Computed values

NbMo3S7Se (P3m1), +1% biaxial strain in the (0001) plane by BLYP (remark: doubtful) → density of states within about 0.4 eV of the Fermi level 0.195 states/eV per atom
half-Heusler lithium zinc phosphide, uniaxially strained by +2.25% along [110] by GW (G0W0 from PBE) → calculated band gap 1.67 eV [observed: unstrained LiZnP (half-Heusler, F-43m): band gap 2.04 eV]
SnPbGe₂ (R3m), uniaxially strained by +1% along [0001] by DFT-PBE → mean transverse strain -0.212 %
PbZnSnSe4 (I-4), -1% uniaxial strain along [001] by DFT-PBEsol → energy relative to the unstrained cell 0.225 meV/atom, uniaxial stress, positive in tension -0.198 GPa
Fe₅PtNi₄ (P4/mmm) by DFT-PBEsol → volume 11.4 Å³/atom
H12CuPbN2O6 (P-1) by vdW-DF-C09 (remark: doubtful: it includes the strain energy of another functional's geometry) → formation energy -0.83 eV/atom
ordered Sn₀.₈Ge₀.₂SSe (P3m1) by PET-OMat-S+D3(BJ) (machine-learned potential) → elastic constant C44 8.18 GPa, Poisson's ratio (Hill average) 0.286
Ru3Cu2NiAl6 (Cmmm), -1.2% uniaxial strain along [010] by DFT-r2SCAN → volume 12.9 Å³/atom